First-principles data

Calculations on K2CrH2F8 (No. 14) with r²SCAN+U yield a hole effective mass along the b axis of 43 mₑ and an effective hole mass along a direction tilted 10° from the c axis of 45 mₑ.